## Cu3CaRb2F12 in C2/m
r²SCAN results
mean net atomic charge of Rb from Bader analysis: 0.94 e
mean net atomic charge of Ca from Bader analysis: 1.70 e
mean net atomic charge of Cu from Bader analysis: 1.67 e
mean net atomic charge of F from Bader analysis: -0.72 e

## RhFe5 in P4/mmm
r²SCAN results
theoretical VBM–CBM gap: 0.00 eV

## Ti3K5F14 in P4/mnc
r²SCAN+U results
K_0: 32 GPa

## CuPtCo in P4/nmm
r²SCAN results
magnetization: 0.67 T
P(E_F): -43 %

## Eu2CsCl5 in I4/mcm
r²SCAN+rVV10 results
mean net atomic charge of Cs from Bader analysis: 0.87 e
mean net atomic charge of Eu from Bader analysis: 1.57 e
mean net atomic charge of Cl from Bader analysis: -0.80 e

## PtPdLaCa in F-43m
r²SCAN results
mean net atomic charge of Ca from Bader analysis: 1.35 e
mean net atomic charge of La from Bader analysis: 1.49 e
mean net atomic charge of Pd from Bader analysis: -1.20 e
mean net atomic charge of Pt from Bader analysis: -1.64 e

## Rh5Ti4Sc in P4/mmm
r²SCAN results
R(450 nm): 46 %
R(550 nm): 43 %
R(633 nm): 47 %
R(650 nm): 48 %

## AgLiPo in F-43m
r²SCAN+rVV10 results
V/N: 25.6 Å^3/atom

## RbSrSiO4H in P21
r²SCAN results
ΔE_f: -2.57 eV/atom

## Nb2CoSrN4 in Cmcm
r²SCAN results
mean net atomic charge of Sr from Bader analysis: 1.46 e
mean net atomic charge of Co from Bader analysis: 0.75 e
mean net atomic charge of Nb from Bader analysis: 2.15 e
mean net atomic charge of N from Bader analysis: -1.63 e

## NaMgAsO4 in Pnma
r²SCAN results
average QTAIM atomic volume of Na: 7.9 Å^3
average QTAIM atomic volume of Mg: 5.0 Å^3
average QTAIM atomic volume of As: 7.6 Å^3
average QTAIM atomic volume of O: 15.7 Å^3

## SnAg5Mg in C2/c
r²SCAN results
Fermi-level DOS projected onto Ag 4d orbitals (per eV per Ag atom): 0.039
Fermi-level DOS projected onto Sn 5s orbitals (per eV per Sn atom): 0.068
Fermi-level DOS projected onto Sn 5p orbitals (per eV per Sn atom): 0.56

## Ga2Rh3La in P6/mmm
r²SCAN results
EFG V_zz (La): 10.7 ×10²¹ V/m²
quadrupole asymmetry parameter for lanthanum: 0.00
magnitude of the La quadrupole coupling constant: 53.3 MHz
maximum lanthanum nuclear quadrupole resonance (NQR) frequency: 11.4 MHz
EFG V_zz (Rh): -7.26 ×10²¹ V/m²
quadrupole asymmetry parameter for rhodium: 0.67

## NaCu2UBr8 in P-1
r²SCAN+U results
closest Cu–Br contact distance: 2.38 Å
closest U–Br contact distance: 2.73 Å
closest Na–Br contact distance: 2.90 Å

## Ti2Ba3O7 in Fmm2
HSE06 results
theoretical minimum direct band gap: 4.04 eV
bandgap calculated with spin–orbit coupling (SOC): 3.88 eV

## Ac6LiSi2S14 in P3
r²SCAN+rVV10 results
mean net atomic charge of Li from Bader analysis: 0.90 e
mean net atomic charge of Ac from Bader analysis: 2.10 e
mean net atomic charge of Si from Bader analysis: 2.71 e
mean net atomic charge of S from Bader analysis: -1.35 e

## AlAg2Ca6 in Fmmm
r²SCAN results
theoretical VBM–CBM gap: 0.00 eV

## YNi6Pt6 in Immm
r²SCAN results
magnetization: 0.40 T
P(E_F): -61 %

## InPd2Ho2 in P4/mbm
r²SCAN results
ρλ along the worst axis: 22.2 ×10⁻¹⁶ Ω m²

## Ba2Pd3P3 in Immm
r²SCAN results
Im ε_inter at ħω = 3 eV: 8.3
Im ε_inter at ħω = 5 eV: 6.6

## Ca3Pd2Au9 in Immm
r²SCAN results
C_abs/V of a small sphere in water (400–700 nm): 22 μm²/μm³
C_abs/V of a small sphere in water (700–1350 nm): 6.6 μm²/μm³

## La3Ca2Sb3 in P63/mcm
r²SCAN+rVV10 results
Fermi-level DOS projected onto Ca 3d orbitals (per eV per Ca atom): 0.29
Fermi-level DOS projected onto La 5d orbitals (per eV per La atom): 0.64
Fermi-level DOS projected onto La 4f orbitals (per eV per La atom): 0.053
Fermi-level DOS projected onto Sb 5s orbitals (per eV per Sb atom): 0.005
Fermi-level DOS projected onto Sb 5p orbitals (per eV per Sb atom): 0.055

## SrCI in C2/m
r²SCAN+rVV10 results
EFG V_zz (I): -4.15 ×10²¹ V/m²
quadrupole asymmetry parameter for iodine: 0.37
magnitude of the I quadrupole coupling constant: 69.0 MHz
maximum iodine nuclear quadrupole resonance (NQR) frequency: 20.2 MHz

## Au3Ca2P in Pmm2
r²SCAN results
average QTAIM atomic volume of Ca: 13.7 Å^3
average QTAIM atomic volume of Au: 27.6 Å^3
average QTAIM atomic volume of P: 22.6 Å^3

## Cs3CdPu2S6 in C2/m
r²SCAN+rVV10 results
V/N: 28.9 Å^3/atom

## BaPd2GaSn in P4/nmm
r²SCAN results
mean net atomic charge of Ba from Bader analysis: 1.28 e
mean net atomic charge of Pd from Bader analysis: -0.81 e
mean net atomic charge of Ga from Bader analysis: 0.20 e
mean net atomic charge of Sn from Bader analysis: 0.15 e

## MgCuSi2O6 in C2/c
r²SCAN results
b-axis hole mass m_h,b: 8.2 m₀
effective mass of holes in the [10−1] direction: 26 m₀

## Cd2PbBr6 in C2/m
r²SCAN+rVV10 results
EFG V_zz (Pb): 7.03 ×10²¹ V/m²
quadrupole asymmetry parameter for lead: 0.80
EFG V_zz (Cd): 1.61 ×10²¹ V/m²
quadrupole asymmetry parameter for cadmium: 0.56

## NiAl3 in Pnma
r²SCAN results
ρλ along the worst axis: 18.4 ×10⁻¹⁶ Ω m²

## PtPd2CuO6 in Cmmm
r²SCAN results
C11: 292 GPa
C12: 151 GPa
C13: 139 GPa
C22: 356 GPa
C23: 154 GPa
C33: 283 GPa

## BeAgKBr4 in P21/m
r²SCAN+rVV10 results
ΔE_f: -1.18 eV/atom

## AuAgTiMg in F-43m
r²SCAN results
Fermi-level DOS projected onto Ti 3d orbitals (per eV per Ti atom): 1.60
Fermi-level DOS projected onto Ag 4d orbitals (per eV per Ag atom): 0.079
Fermi-level DOS projected onto Au 5d orbitals (per eV per Au atom): 0.092